{"formula": "tetragonal HfO2", "case": "substitutional Br impurity at the O site", "xc": "HSE06", "remark": "this charge state isn't settled", "minimum Br–O interatomic distance in charge state +7 [angstrom]": 1.71, "off-center displacement of Br (charge state +7) [angstrom]": 0.32}